Computed values

harmonic transition-state theory on rev-vdW-DF2 gives H elimination from adsorbed cyclo[CH$_{2}$CH$_{2}$CH$_{2}$CH$_{2}$CH$_{2}$] to adsorbed cyclo[CH$_{2}$CH$_{2}$CH$_{2}$CH$_{2}$CH] plus adsorbed H on the Si-terminated NiSi$_{2}$(111) surface (remark: this method missed its lab check on barriers) a log10 k$_{f}$(200 °C) in s⁻¹ of -1.9, a log10 k$_{f}$(300 °C) in s⁻¹ of 0.5, a log10 k$_{f}$(400 °C) in s⁻¹ of 2.2, a log10 k$_{b}$ (s⁻¹ per site, unit coverages) at 300 °C of -2.6 and a log10 of the reactive sticking coefficient at 300 °C of -12.1.

harmonic transition-state theory on optB88-vdW//rev-vdW-DF2 gives NH$_{3}$* + I* → NH$_{2}$* + HI* on Ru/Si-terminated CsCl-type RuSi(110) (remark: the same calculation in rev-vdW-DF2 missed its lab check on barriers) a log10 of the forward rate constant in s⁻¹ at 200 °C, per site at unit coverages of -5.9, a log10 of the forward rate constant in s⁻¹ at 300 °C, per site at unit coverages of -2.8, a log10 of the forward rate constant in s⁻¹ at 400 °C, per site at unit coverages of -0.6 and a log10 k$_{b}$ (s⁻¹ per site, unit coverages) at 300 °C of 11.0.

harmonic transition-state theory on optB88-vdW//rev-vdW-DF2 predicts that the reaction CH3CH2OH* → CH3CHOH* + H* on Rh(111) precovered with 9.9 CO per nm² (1.01 nm² cell) (remark: the same calculation in rev-vdW-DF2 missed its lab check on clean surfaces' barriers; the barrier may be too high, as the path starts above the reactants' lowest state; the barrier may be too low, as DFT didn't follow the whole path) has a log10 k$_{f}$(200 °C) in s⁻¹ of 7.4, a log10 k$_{f}$(300 °C) in s⁻¹ of 8.3 and a log10 k$_{f}$(400 °C) in s⁻¹ of 9.0.

harmonic transition-state theory on RPBE//rev-vdW-DF2 predicts that the reaction Ti(N(CH3)2)3(Cp)* + H* → Ti(N(CH3)2)2(Cp)* + HN(CH3)2* on Al-terminated Al3Ti(110) (remark: a lower path, on which other bonds change too, may exist; only an estimate, as no saddle converged) has a log10 of the forward rate constant in s⁻¹ at 200 °C, per site at unit coverages of -0.1, a log10 of the forward rate constant in s⁻¹ at 300 °C, per site at unit coverages of 2.2, a log10 of the forward rate constant in s⁻¹ at 400 °C, per site at unit coverages of 3.8 and a log10 k$_{b}$ (s⁻¹ per site, unit coverages) at 300 °C of -5.8.

harmonic transition-state theory on RPBE//rev-vdW-DF2 gives the reaction CN* → C* + N* on Hf/N-terminated HfN(100) (remark: the program warned about an electronic state; a much lower path may exist) a log10 k$_{f}$(200 °C) in s⁻¹ of -26.4, a log10 k$_{f}$(300 °C) in s⁻¹ of -19.7, a log10 k$_{f}$(400 °C) in s⁻¹ of -15.0 and a log10 k$_{b}$ (s⁻¹ per site, unit coverages) at 300 °C of 3.5.

harmonic transition-state theory on RPBE//rev-vdW-DF2 gives CHCCHC* → 2 CHC* on Ru(0001) a log10 k$_{f}$(200 °C) in s⁻¹ of 0.3, a log10 k$_{f}$(300 °C) in s⁻¹ of 2.7, a log10 k$_{f}$(400 °C) in s⁻¹ of 4.3 and a log10 k$_{b}$ (s⁻¹ per site, unit coverages) at 300 °C of 1.8.

harmonic transition-state theory on rev-vdW-DF2 gives the reaction Ti(Cp)* → Ti* + (Cp)* on N/Ti-terminated TiN(100) (remark: this method missed its lab check on barriers; the saddle has no imaginary mode on a rigid slab) a log10 k$_{f}$(200 °C) in s⁻¹ of -5.1, a log10 k$_{f}$(300 °C) in s⁻¹ of -2.0, a log10 k$_{f}$(400 °C) in s⁻¹ of 0.2 and a log10 k$_{b}$ (s⁻¹ per site, unit coverages) at 300 °C of 12.5.

harmonic transition-state theory on r²SCAN+rVV10//rev-vdW-DF2 gives CH$_{2}$CHCHCHCCH* → CHCHCHCHCCH* + H* on the Al-terminated θ-CuAl$_{2}$(001) surface (remark: the same calculation in rev-vdW-DF2 missed its lab check on barriers) a log10 k$_{f}$(200 °C) in s⁻¹ of -1.0, a log10 k$_{f}$(300 °C) in s⁻¹ of 1.5, a log10 k$_{f}$(400 °C) in s⁻¹ of 3.2, a log10 k$_{b}$ (s⁻¹ per site, unit coverages) at 300 °C of 1.2 and a log10 of the reactive sticking coefficient at 300 °C of 0.0.

harmonic transition-state theory on optB88-vdW//rev-vdW-DF2 predicts that B2(ads) → 2 B(ads) on mixed-terminated (Al/Ir) IrAl(110) (remark: the same calculation in rev-vdW-DF2 missed its lab check on barriers) has a log10 k$_{f}$(200 °C) in s⁻¹ of 1.6, a log10 k$_{f}$(300 °C) in s⁻¹ of 3.7, a log10 k$_{f}$(400 °C) in s⁻¹ of 5.1 and a log10 k$_{b}$ (s⁻¹ per site, unit coverages) at 300 °C of -3.8.

harmonic transition-state theory on RPBE//rev-vdW-DF2 predicts that PH$_{3}$* → PH$_{2}$* + H* on the Ni/Si-terminated NiSi(010) surface (lattice parameters b < a < c) has a log10 k$_{f}$(200 °C) in s⁻¹ of 7.4, a log10 k$_{f}$(300 °C) in s⁻¹ of 8.2, a log10 k$_{f}$(400 °C) in s⁻¹ of 8.7, a log10 k$_{b}$ (s⁻¹ per site, unit coverages) at 300 °C of 3.5 and a log10 of the reactive sticking coefficient at 300 °C of -3.8.

harmonic transition-state theory on rev-vdW-DF2 gives the surface step CHCHCHCHCHO* + O* → CHCHCHCCHO* + OH* on the (111) face of copper (remark: this method missed its lab check on barriers) a log10 of the forward rate constant in s⁻¹ at 200 °C, per site at unit coverages of 4.5, a log10 of the forward rate constant in s⁻¹ at 300 °C, per site at unit coverages of 6.1, a log10 of the forward rate constant in s⁻¹ at 400 °C, per site at unit coverages of 7.1 and a log10 k$_{b}$ (s⁻¹ per site, unit coverages) at 300 °C of 4.9.

harmonic transition-state theory on RPBE//rev-vdW-DF2 predicts that SiCl$_{4}$* ⟶ SiCl$_{3}$* + Cl* at the Si-terminated (011) facet of IrSi (lattice constants b < a < c) (remark: the reactant is unbound in this method, so this means little) has a log10 k$_{f}$(200 °C) in s⁻¹ of 0.8, a log10 k$_{f}$(300 °C) in s⁻¹ of 2.9 and a log10 k$_{f}$(400 °C) in s⁻¹ of 4.3.

harmonic transition-state theory on optB88-vdW//rev-vdW-DF2 gives SiI$_{2}$CH$_{3}$_ads → SiICH$_{3}$_ads + I_ads on silicon-terminated Mo$_{3}$Si(110) (remark: the same calculation in rev-vdW-DF2 missed its lab check on barriers) a log10 k$_{f}$(200 °C) in s⁻¹ of 11.0, a log10 k$_{f}$(300 °C) in s⁻¹ of 11.4, a log10 k$_{f}$(400 °C) in s⁻¹ of 11.6 and a log10 k$_{b}$ (s⁻¹ per site, unit coverages) at 300 °C of 11.4.

harmonic transition-state theory on rev-vdW-DF2 predicts that the reaction CH3C(CH)CH2* → CH3C(C)CH2* + H* on Al-terminated RuAl(100) (remark: this method missed its lab check on barriers) has a log10 k$_{f}$(200 °C) in s⁻¹ of 2.9, a log10 k$_{f}$(300 °C) in s⁻¹ of 4.6, a log10 k$_{f}$(400 °C) in s⁻¹ of 5.8 and a log10 k$_{b}$ (s⁻¹ per site, unit coverages) at 300 °C of 7.3.

harmonic transition-state theory on rev-vdW-DF2 predicts that the surface step CCHO* + O* → CCO* + OH* on the (111) face of molybdenum (remark: this method missed its lab check on barriers) has a log10 of the forward rate constant in s⁻¹ at 200 °C, per site at unit coverages of 0.3, a log10 of the forward rate constant in s⁻¹ at 300 °C, per site at unit coverages of 2.5, a log10 of the forward rate constant in s⁻¹ at 400 °C, per site at unit coverages of 4.0 and a log10 k$_{b}$ (s⁻¹ per site, unit coverages) at 300 °C of 4.9.

harmonic transition-state theory on optB88-vdW//rev-vdW-DF2 predicts that the elementary step WF$_{3}$* + * → WF$_{2}$* + F* on W(110) (remark: the same calculation in rev-vdW-DF2 missed its lab check on barriers) has a log10 k$_{f}$(200 °C) in s⁻¹ of 6.3, a log10 k$_{f}$(300 °C) in s⁻¹ of 7.5, a log10 k$_{f}$(400 °C) in s⁻¹ of 8.4 and a log10 k$_{b}$ (s⁻¹ per site, unit coverages) at 300 °C of 6.8.